amorphous SiO2 with 4.1 OH per 100 Å² of surface, inhibitor layer of imidazole (bound by imidazole → imidazole*), surface cell area 1.45 nm², 0.7 molecules nm⁻² by transition-state theory on r²SCAN+rVV10 (remark: this method missed its lab check on layers' densities and losses; one patch of a glass that a learned potential made; the slab has a lower form; this layer may not form) => log10 of the molecular desorption rate constant in s⁻¹ at 150 °C 2.6, log10 of the molecular desorption rate constant in s⁻¹ at 250 °C 5.3, log10 of the molecular desorption rate constant in s⁻¹ at 350 °C 7.2, log10 of the molecular desorption rate constant in s⁻¹ at 450 °C 8.5